Relaxed structures from a DFT study of RhCp(CO)2 adsorbed on Rh(100)

They can include metastable forms and reference structures, such as a clean host or a free molecule. Learned potentials proposed many of the starting structures, and made any amorphous part.

A slab (C7H5O2Rh126), relaxed in rev-vdW-DF2 with the first 75 atoms held:
140
Lattice="13.4753 0 0 0 13.4753 0 0 0 25" pbc="T T F"
Rh 0 0 6
Rh 2.695 0 6
Rh 5.39 0 6
Rh 8.085 0 6
Rh 10.78 0 6
Rh 0 2.695 6
Rh 2.695 2.695 6
Rh 5.39 2.695 6
Rh 8.085 2.695 6
Rh 10.78 2.695 6
Rh 0 5.39 6
Rh 2.695 5.39 6
Rh 5.39 5.39 6
Rh 8.085 5.39 6
Rh 10.78 5.39 6
Rh 0 8.085 6
Rh 2.695 8.085 6
Rh 5.39 8.085 6
Rh 8.085 8.085 6
Rh 10.78 8.085 6
Rh 0 10.78 6
Rh 2.695 10.78 6
Rh 5.39 10.78 6
Rh 8.085 10.78 6
Rh 10.78 10.78 6
Rh 1.348 1.348 7.906
Rh 4.043 1.348 7.906
Rh 6.738 1.348 7.906
Rh 9.433 1.348 7.906
Rh 12.128 1.348 7.906
Rh 1.348 4.043 7.906
Rh 4.043 4.043 7.906
Rh 6.738 4.043 7.906
Rh 9.433 4.043 7.906
Rh 12.128 4.043 7.906
Rh 1.348 6.738 7.906
Rh 4.043 6.738 7.906
Rh 6.738 6.738 7.906
Rh 9.433 6.738 7.906
Rh 12.128 6.738 7.906
Rh 1.348 9.433 7.906
Rh 4.043 9.433 7.906
Rh 6.738 9.433 7.906
Rh 9.433 9.433 7.906
Rh 12.128 9.433 7.906
Rh 1.348 12.128 7.906
Rh 4.043 12.128 7.906
Rh 6.738 12.128 7.906
Rh 9.433 12.128 7.906
Rh 12.128 12.128 7.906
Rh 0 0 9.811
Rh 2.695 0 9.811
Rh 5.39 0 9.811
Rh 8.085 0 9.811
Rh 10.78 0 9.811
Rh 0 2.695 9.811
Rh 2.695 2.695 9.811
Rh 5.39 2.695 9.811
Rh 8.085 2.695 9.811
Rh 10.78 2.695 9.811
Rh 0 5.39 9.811
Rh 2.695 5.39 9.811
Rh 5.39 5.39 9.811
Rh 8.085 5.39 9.811
Rh 10.78 5.39 9.811
Rh 0 8.085 9.811
Rh 2.695 8.085 9.811
Rh 5.39 8.085 9.811
Rh 8.085 8.085 9.811
Rh 10.78 8.085 9.811
Rh 0 10.78 9.811
Rh 2.695 10.78 9.811
Rh 5.39 10.78 9.811
Rh 8.085 10.78 9.811
Rh 10.78 10.78 9.811
Rh 1.357 1.342 11.745
Rh 6.728 1.341 11.746
Rh 9.431 1.346 11.725
Rh 12.13 1.346 11.725
Rh 1.354 4.031 11.731
Rh 4.043 4.04 11.735
Rh 6.732 4.03 11.731
Rh 9.433 4.042 11.726
Rh 12.128 4.042 11.726
Rh 1.344 6.735 11.724
Rh 4.043 6.733 11.728
Rh 6.741 6.735 11.724
Rh 9.434 6.736 11.726
Rh 12.127 6.736 11.726
Rh 1.352 9.434 11.729
Rh 4.043 9.432 11.731
Rh 6.734 9.433 11.728
Rh 9.434 9.428 11.724
Rh 12.127 9.428 11.724
Rh 1.343 12.13 11.726
Rh 4.043 12.126 11.738
Rh 6.742 12.13 11.726
Rh 9.437 12.127 11.724
Rh 12.124 12.127 11.724
Rh 4.043 1.351 11.784
Rh 8.112 2.693 13.548
Rh 13.45 2.693 13.548
Rh 2.688 5.407 13.547
Rh 5.398 5.406 13.547
Rh 8.109 10.775 13.548
Rh 13.452 10.776 13.548
Rh 10.78 -0.001 13.558
Rh 10.781 2.692 13.554
Rh 8.091 5.392 13.553
Rh 10.78 5.386 13.553
Rh 13.469 5.393 13.553
Rh 0 8.082 13.554
Rh 2.695 8.073 13.552
Rh 5.391 8.072 13.553
Rh 8.085 8.082 13.554
Rh 10.78 8.084 13.554
Rh 2.647 10.723 13.579
Rh 5.439 10.722 13.577
Rh 10.78 10.778 13.551
Rh 2.683 13.395 13.643
Rh 5.402 13.394 13.645
Rh 8.096 13.467 13.551
Rh 13.464 13.467 13.551
Rh 2.606 2.771 13.689
Rh 5.48 2.769 13.689
C 3.29 12.352 15.42
C 4.794 12.358 15.427
Rh 4.041 1.473 15.485
H 2.785 11.332 15.495
H 5.308 11.343 15.5
C 2.539 2.835 15.672
C 5.565 2.811 15.672
C 2.889 13.295 16.493
C 5.178 13.301 16.507
O 1.946 3.324 16.563
O 6.176 3.278 16.562
H 1.853 13.453 16.792
H 6.209 13.462 16.82
C 4.027 0.214 17.258
H 4.02 0.734 18.214

A slab (C7H5O2Rh126), relaxed in rev-vdW-DF2 with the first 75 atoms held:
140
Lattice="13.4753 0 0 0 13.4753 0 0 0 25" pbc="T T F"
Rh 0 0 6
Rh 2.695 0 6
Rh 5.39 0 6
Rh 8.085 0 6
Rh 10.78 0 6
Rh 0 2.695 6
Rh 2.695 2.695 6
Rh 5.39 2.695 6
Rh 8.085 2.695 6
Rh 10.78 2.695 6
Rh 0 5.39 6
Rh 2.695 5.39 6
Rh 5.39 5.39 6
Rh 8.085 5.39 6
Rh 10.78 5.39 6
Rh 0 8.085 6
Rh 2.695 8.085 6
Rh 5.39 8.085 6
Rh 8.085 8.085 6
Rh 10.78 8.085 6
Rh 0 10.78 6
Rh 2.695 10.78 6
Rh 5.39 10.78 6
Rh 8.085 10.78 6
Rh 10.78 10.78 6
Rh 1.348 1.348 7.906
Rh 4.043 1.348 7.906
Rh 6.738 1.348 7.906
Rh 9.433 1.348 7.906
Rh 12.128 1.348 7.906
Rh 1.348 4.043 7.906
Rh 4.043 4.043 7.906
Rh 6.738 4.043 7.906
Rh 9.433 4.043 7.906
Rh 12.128 4.043 7.906
Rh 1.348 6.738 7.906
Rh 4.043 6.738 7.906
Rh 6.738 6.738 7.906
Rh 9.433 6.738 7.906
Rh 12.128 6.738 7.906
Rh 1.348 9.433 7.906
Rh 4.043 9.433 7.906
Rh 6.738 9.433 7.906
Rh 9.433 9.433 7.906
Rh 12.128 9.433 7.906
Rh 1.348 12.128 7.906
Rh 4.043 12.128 7.906
Rh 6.738 12.128 7.906
Rh 9.433 12.128 7.906
Rh 12.128 12.128 7.906
Rh 0 0 9.811
Rh 2.695 0 9.811
Rh 5.39 0 9.811
Rh 8.085 0 9.811
Rh 10.78 0 9.811
Rh 0 2.695 9.811
Rh 2.695 2.695 9.811
Rh 5.39 2.695 9.811
Rh 8.085 2.695 9.811
Rh 10.78 2.695 9.811
Rh 0 5.39 9.811
Rh 2.695 5.39 9.811
Rh 5.39 5.39 9.811
Rh 8.085 5.39 9.811
Rh 10.78 5.39 9.811
Rh 0 8.085 9.811
Rh 2.695 8.085 9.811
Rh 5.39 8.085 9.811
Rh 8.085 8.085 9.811
Rh 10.78 8.085 9.811
Rh 0 10.78 9.811
Rh 2.695 10.78 9.811
Rh 5.39 10.78 9.811
Rh 8.085 10.78 9.811
Rh 10.78 10.78 9.811
Rh 4.035 1.346 11.736
Rh 6.751 1.336 11.723
Rh 9.441 1.347 11.723
Rh 12.147 1.364 11.746
Rh 4.021 4.041 11.73
Rh 9.437 4.046 11.724
Rh 12.134 4.046 11.742
Rh 6.739 4.051 11.729
Rh 1.353 6.737 11.73
Rh 4.043 6.734 11.738
Rh 6.724 6.731 11.746
Rh 9.42 6.74 11.725
Rh 12.121 6.742 11.719
Rh 1.345 9.435 11.721
Rh 4.046 9.429 11.723
Rh 6.736 9.426 11.73
Rh 9.43 9.434 11.727
Rh 12.124 9.437 11.725
Rh 1.349 12.128 11.725
Rh 4.045 12.121 11.719
Rh 6.744 12.122 11.722
Rh 9.436 12.127 11.727
Rh 12.129 12.135 11.727
Rh 1.361 1.355 11.754
Rh 1.35 4.026 11.776
Rh 5.416 2.704 13.525
Rh 8.105 2.694 13.542
Rh 10.745 5.402 13.548
Rh 2.701 8.107 13.548
Rh 13.471 8.122 13.541
Rh 2.706 13.436 13.55
Rh 5.404 13.451 13.541
Rh 8.091 0.001 13.553
Rh 10.779 -0.001 13.554
Rh 10.764 2.693 13.556
Rh 2.698 5.425 13.569
Rh 8.079 5.391 13.557
Rh 5.386 8.089 13.563
Rh 8.08 8.082 13.556
Rh 10.77 8.091 13.552
Rh 0 10.785 13.554
Rh 2.696 10.773 13.554
Rh 5.391 10.775 13.555
Rh 8.085 10.779 13.555
Rh 10.783 10.782 13.554
Rh 0.004 13.453 13.553
Rh 13.426 2.64 13.7
Rh 5.324 5.363 13.662
Rh 13.39 5.487 13.652
Rh 2.808 2.591 13.762
Rh 1.418 4.152 15.432
C 5.099 3.212 15.517
C 0.112 2.521 15.621
C 0.078 5.708 15.572
C 4.79 4.658 15.67
C 3.851 2.474 15.801
H 6.051 2.838 15.928
H 3.885 1.411 16.05
H 5.558 5.325 16.095
C 3.463 4.731 16.333
O 13.274 2.018 16.638
C 2.986 3.384 16.558
O 13.205 6.226 16.571
H 3.216 5.585 16.965
H 2.439 3.049 17.447

A slab (C7H5O2Rh126), relaxed in rev-vdW-DF2 with the first 75 atoms held:
140
Lattice="13.4753 0 0 0 13.4753 0 0 0 25" pbc="T T F"
Rh 0 0 6
Rh 2.695 0 6
Rh 5.39 0 6
Rh 8.085 0 6
Rh 10.78 0 6
Rh 0 2.695 6
Rh 2.695 2.695 6
Rh 5.39 2.695 6
Rh 8.085 2.695 6
Rh 10.78 2.695 6
Rh 0 5.39 6
Rh 2.695 5.39 6
Rh 5.39 5.39 6
Rh 8.085 5.39 6
Rh 10.78 5.39 6
Rh 0 8.085 6
Rh 2.695 8.085 6
Rh 5.39 8.085 6
Rh 8.085 8.085 6
Rh 10.78 8.085 6
Rh 0 10.78 6
Rh 2.695 10.78 6
Rh 5.39 10.78 6
Rh 8.085 10.78 6
Rh 10.78 10.78 6
Rh 1.348 1.348 7.906
Rh 4.043 1.348 7.906
Rh 6.738 1.348 7.906
Rh 9.433 1.348 7.906
Rh 12.128 1.348 7.906
Rh 1.348 4.043 7.906
Rh 4.043 4.043 7.906
Rh 6.738 4.043 7.906
Rh 9.433 4.043 7.906
Rh 12.128 4.043 7.906
Rh 1.348 6.738 7.906
Rh 4.043 6.738 7.906
Rh 6.738 6.738 7.906
Rh 9.433 6.738 7.906
Rh 12.128 6.738 7.906
Rh 1.348 9.433 7.906
Rh 4.043 9.433 7.906
Rh 6.738 9.433 7.906
Rh 9.433 9.433 7.906
Rh 12.128 9.433 7.906
Rh 1.348 12.128 7.906
Rh 4.043 12.128 7.906
Rh 6.738 12.128 7.906
Rh 9.433 12.128 7.906
Rh 12.128 12.128 7.906
Rh 0 0 9.811
Rh 2.695 0 9.811
Rh 5.39 0 9.811
Rh 8.085 0 9.811
Rh 10.78 0 9.811
Rh 0 2.695 9.811
Rh 2.695 2.695 9.811
Rh 5.39 2.695 9.811
Rh 8.085 2.695 9.811
Rh 10.78 2.695 9.811
Rh 0 5.39 9.811
Rh 2.695 5.39 9.811
Rh 5.39 5.39 9.811
Rh 8.085 5.39 9.811
Rh 10.78 5.39 9.811
Rh 0 8.085 9.811
Rh 2.695 8.085 9.811
Rh 5.39 8.085 9.811
Rh 8.085 8.085 9.811
Rh 10.78 8.085 9.811
Rh 0 10.78 9.811
Rh 2.695 10.78 9.811
Rh 5.39 10.78 9.811
Rh 8.085 10.78 9.811
Rh 10.78 10.78 9.811
Rh 1.36 1.348 11.728
Rh 4.049 1.349 11.723
Rh 6.74 1.341 11.719
Rh 9.441 1.357 11.73
Rh 12.141 1.351 11.738
Rh 1.345 4.038 11.729
Rh 4.05 4.045 11.726
Rh 6.75 4.031 11.739
Rh 9.436 4.055 11.736
Rh 1.349 6.739 11.726
Rh 4.044 6.739 11.728
Rh 6.743 6.734 11.732
Rh 12.125 6.736 11.727
Rh 9.433 6.751 11.726
Rh 1.349 9.435 11.728
Rh 4.043 9.433 11.73
Rh 6.734 9.436 11.726
Rh 9.434 9.438 11.723
Rh 12.13 9.439 11.726
Rh 1.342 12.136 11.735
Rh 4.046 12.124 11.726
Rh 6.743 12.133 11.727
Rh 9.423 12.128 11.715
Rh 12.118 12.137 11.735
Rh 12.109 4.024 11.754
Rh 8.084 10.785 13.547
Rh 5.395 13.473 13.546
Rh 2.72 0.003 13.556
Rh 0.052 2.727 13.559
Rh 2.719 2.695 13.558
Rh 5.396 2.694 13.552
Rh 0.009 5.401 13.552
Rh 2.696 5.389 13.552
Rh 5.382 5.389 13.554
Rh 8.06 5.444 13.561
Rh 10.808 5.442 13.555
Rh 2.695 8.086 13.555
Rh 5.393 8.086 13.555
Rh 8.088 8.109 13.555
Rh 10.78 8.107 13.557
Rh 13.474 8.086 13.552
Rh 2.697 10.783 13.556
Rh 5.393 10.784 13.557
Rh 10.779 10.784 13.55
Rh 13.473 10.77 13.555
Rh 0.054 13.447 13.568
Rh 8.073 13.46 13.559
Rh 10.812 13.462 13.642
Rh 8.079 2.73 13.655
Rh 10.832 2.755 13.831
C 11.481 1.219 15.06
C 9.306 3.396 15.084
Rh 9.373 1.254 15.58
O 12.457 1.184 15.784
O 9.267 4.316 15.868
H 6.972 13.14 16.323
C 7.837 0.157 16.765
H 9.401 12.016 16.76
C 9.116 13.035 17.011
C 7.899 1.517 17.218
H 7.096 2.247 17.151
C 9.949 0.541 17.645
C 9.201 1.743 17.781
H 10.99 0.401 17.927
H 9.561 2.683 18.188

A slab (C7H5O2Rh126), relaxed in rev-vdW-DF2 with the first 75 atoms held:
140
Lattice="13.4753 0 0 0 13.4753 0 0 0 25" pbc="T T F"
Rh 0 0 6
Rh 2.695 0 6
Rh 5.39 0 6
Rh 8.085 0 6
Rh 10.78 0 6
Rh 0 2.695 6
Rh 2.695 2.695 6
Rh 5.39 2.695 6
Rh 8.085 2.695 6
Rh 10.78 2.695 6
Rh 0 5.39 6
Rh 2.695 5.39 6
Rh 5.39 5.39 6
Rh 8.085 5.39 6
Rh 10.78 5.39 6
Rh 0 8.085 6
Rh 2.695 8.085 6
Rh 5.39 8.085 6
Rh 8.085 8.085 6
Rh 10.78 8.085 6
Rh 0 10.78 6
Rh 2.695 10.78 6
Rh 5.39 10.78 6
Rh 8.085 10.78 6
Rh 10.78 10.78 6
Rh 1.348 1.348 7.906
Rh 4.043 1.348 7.906
Rh 6.738 1.348 7.906
Rh 9.433 1.348 7.906
Rh 12.128 1.348 7.906
Rh 1.348 4.043 7.906
Rh 4.043 4.043 7.906
Rh 6.738 4.043 7.906
Rh 9.433 4.043 7.906
Rh 12.128 4.043 7.906
Rh 1.348 6.738 7.906
Rh 4.043 6.738 7.906
Rh 6.738 6.738 7.906
Rh 9.433 6.738 7.906
Rh 12.128 6.738 7.906
Rh 1.348 9.433 7.906
Rh 4.043 9.433 7.906
Rh 6.738 9.433 7.906
Rh 9.433 9.433 7.906
Rh 12.128 9.433 7.906
Rh 1.348 12.128 7.906
Rh 4.043 12.128 7.906
Rh 6.738 12.128 7.906
Rh 9.433 12.128 7.906
Rh 12.128 12.128 7.906
Rh 0 0 9.811
Rh 2.695 0 9.811
Rh 5.39 0 9.811
Rh 8.085 0 9.811
Rh 10.78 0 9.811
Rh 0 2.695 9.811
Rh 2.695 2.695 9.811
Rh 5.39 2.695 9.811
Rh 8.085 2.695 9.811
Rh 10.78 2.695 9.811
Rh 0 5.39 9.811
Rh 2.695 5.39 9.811
Rh 5.39 5.39 9.811
Rh 8.085 5.39 9.811
Rh 10.78 5.39 9.811
Rh 0 8.085 9.811
Rh 2.695 8.085 9.811
Rh 5.39 8.085 9.811
Rh 8.085 8.085 9.811
Rh 10.78 8.085 9.811
Rh 0 10.78 9.811
Rh 2.695 10.78 9.811
Rh 5.39 10.78 9.811
Rh 8.085 10.78 9.811
Rh 10.78 10.78 9.811
Rh 1.349 1.345 11.725
Rh 4.041 1.36 11.734
Rh 6.74 1.351 11.72
Rh 9.43 1.351 11.72
Rh 12.129 1.36 11.734
Rh 4.034 4.032 11.743
Rh 6.735 4.044 11.729
Rh 9.435 4.044 11.728
Rh 12.134 4.035 11.741
Rh 1.347 6.735 11.729
Rh 4.043 6.735 11.725
Rh 6.739 6.737 11.727
Rh 9.431 6.738 11.728
Rh 12.127 6.736 11.724
Rh 1.347 9.438 11.749
Rh 4.03 9.443 11.745
Rh 6.734 9.431 11.729
Rh 9.437 9.431 11.729
Rh 12.14 9.443 11.745
Rh 1.348 12.115 11.743
Rh 4.05 12.131 11.722
Rh 6.742 12.125 11.722
Rh 9.429 12.125 11.722
Rh 12.121 12.131 11.723
Rh 1.347 4.023 11.764
Rh 2.742 0.011 13.529
Rh 5.415 0.007 13.544
Rh 10.756 0.008 13.544
Rh 13.43 0.013 13.531
Rh 2.702 5.4 13.55
Rh 8.085 0.001 13.553
Rh 5.408 2.695 13.554
Rh 8.085 2.696 13.556
Rh 10.763 2.695 13.554
Rh 5.389 5.39 13.556
Rh 8.085 5.389 13.555
Rh 10.781 5.391 13.556
Rh 13.467 5.4 13.55
Rh 2.698 8.062 13.559
Rh 5.391 8.079 13.554
Rh 8.085 8.088 13.555
Rh 10.779 8.079 13.554
Rh 13.472 8.062 13.559
Rh 5.417 10.783 13.55
Rh 8.085 10.779 13.554
Rh 10.753 10.783 13.55
Rh 13.456 2.65 13.661
Rh 2.717 2.651 13.675
Rh 2.758 10.738 13.71
Rh 13.413 10.739 13.709
Rh 1.352 12.416 15.41
C 1.404 2.93 15.611
C 2.923 11.034 15.609
C 13.246 11.047 15.606
C 0.203 2.123 15.779
C 2.561 2.081 15.809
H 1.417 4.01 15.77
H 12.742 2.56 16.139
H 3.521 2.475 16.154
C 0.631 0.82 16.346
C 2.075 0.795 16.366
O 3.41 10.774 16.649
O 12.756 10.798 16.647
H 2.675 0.309 17.14
H 13.469 0.35 17.1

A slab (C7H5O2Rh126), relaxed in rev-vdW-DF2 with the first 75 atoms held:
140
Lattice="13.4753 0 0 0 13.4753 0 0 0 25" pbc="T T F"
Rh 0 0 6
Rh 2.695 0 6
Rh 5.39 0 6
Rh 8.085 0 6
Rh 10.78 0 6
Rh 0 2.695 6
Rh 2.695 2.695 6
Rh 5.39 2.695 6
Rh 8.085 2.695 6
Rh 10.78 2.695 6
Rh 0 5.39 6
Rh 2.695 5.39 6
Rh 5.39 5.39 6
Rh 8.085 5.39 6
Rh 10.78 5.39 6
Rh 0 8.085 6
Rh 2.695 8.085 6
Rh 5.39 8.085 6
Rh 8.085 8.085 6
Rh 10.78 8.085 6
Rh 0 10.78 6
Rh 2.695 10.78 6
Rh 5.39 10.78 6
Rh 8.085 10.78 6
Rh 10.78 10.78 6
Rh 1.348 1.348 7.906
Rh 4.043 1.348 7.906
Rh 6.738 1.348 7.906
Rh 9.433 1.348 7.906
Rh 12.128 1.348 7.906
Rh 1.348 4.043 7.906
Rh 4.043 4.043 7.906
Rh 6.738 4.043 7.906
Rh 9.433 4.043 7.906
Rh 12.128 4.043 7.906
Rh 1.348 6.738 7.906
Rh 4.043 6.738 7.906
Rh 6.738 6.738 7.906
Rh 9.433 6.738 7.906
Rh 12.128 6.738 7.906
Rh 1.348 9.433 7.906
Rh 4.043 9.433 7.906
Rh 6.738 9.433 7.906
Rh 9.433 9.433 7.906
Rh 12.128 9.433 7.906
Rh 1.348 12.128 7.906
Rh 4.043 12.128 7.906
Rh 6.738 12.128 7.906
Rh 9.433 12.128 7.906
Rh 12.128 12.128 7.906
Rh 0 0 9.811
Rh 2.695 0 9.811
Rh 5.39 0 9.811
Rh 8.085 0 9.811
Rh 10.78 0 9.811
Rh 0 2.695 9.811
Rh 2.695 2.695 9.811
Rh 5.39 2.695 9.811
Rh 8.085 2.695 9.811
Rh 10.78 2.695 9.811
Rh 0 5.39 9.811
Rh 2.695 5.39 9.811
Rh 5.39 5.39 9.811
Rh 8.085 5.39 9.811
Rh 10.78 5.39 9.811
Rh 0 8.085 9.811
Rh 2.695 8.085 9.811
Rh 5.39 8.085 9.811
Rh 8.085 8.085 9.811
Rh 10.78 8.085 9.811
Rh 0 10.78 9.811
Rh 2.695 10.78 9.811
Rh 5.39 10.78 9.811
Rh 8.085 10.78 9.811
Rh 10.78 10.78 9.811
Rh 1.35 1.347 11.724
Rh 4.044 1.349 11.727
Rh 6.74 1.346 11.723
Rh 12.13 1.349 11.72
Rh 9.437 1.358 11.717
Rh 1.35 4.041 11.723
Rh 4.042 4.039 11.724
Rh 6.735 4.04 11.721
Rh 12.13 4.049 11.718
Rh 9.432 4.052 11.723
Rh 1.35 6.731 11.725
Rh 4.041 6.731 11.716
Rh 6.744 6.735 11.722
Rh 1.352 9.439 11.722
Rh 4.048 9.434 11.714
Rh 6.745 9.425 11.737
Rh 12.101 9.44 11.744
Rh 1.347 12.129 11.734
Rh 4.048 12.132 11.72
Rh 6.75 12.123 11.73
Rh 9.453 12.133 11.744
Rh 12.111 6.749 11.751
Rh 9.443 6.757 11.764
Rh 9.449 9.432 11.788
Rh 12.115 12.118 11.755
Rh 0.006 5.372 13.547
Rh 8.077 5.359 13.548
Rh 2.712 8.084 13.536
Rh 5.349 8.078 13.538
Rh 2.725 10.783 13.543
Rh 5.388 10.789 13.549
Rh 0.01 0.02 13.55
Rh 2.697 -0.001 13.551
Rh 5.385 0 13.553
Rh 8.074 0.053 13.551
Rh 10.798 0.065 13.552
Rh -0.001 2.696 13.552
Rh 2.695 2.695 13.554
Rh 5.394 2.692 13.552
Rh 8.089 2.701 13.553
Rh 10.782 2.711 13.555
Rh 2.696 5.391 13.551
Rh 5.383 5.38 13.55
Rh 10.788 5.366 13.557
Rh 0.031 8.095 13.553
Rh 0.023 10.771 13.583
Rh 8.063 10.861 13.599
Rh 7.955 7.979 13.661
Rh 10.865 8.04 13.712
Rh 10.839 10.898 13.869
C 9.209 11.37 15.196
Rh 9.273 9.316 15.399
C 7.694 8.062 15.639
C 13.349 8.637 15.569
C 13.37 10.119 15.596
C 11.958 8.21 15.774
C 12.004 10.576 15.851
H 0.698 8.067 16.018
H 0.748 10.649 16.038
O 9.143 12.171 16.09
H 11.735 7.231 16.201
C 11.186 9.397 16.152
H 11.813 11.538 16.329
O 7.052 7.626 16.524
H 10.554 9.388 17.087
